First-principles data

Formula & Space group & Method & E(trivalent) − E(divalent) [eV per ion] & Divalent-to-trivalent volume collapse [%] \\
\hline
PbYb & P4/mmm, tetragonal & r²SCAN+U & 0.88 & 8.5 \\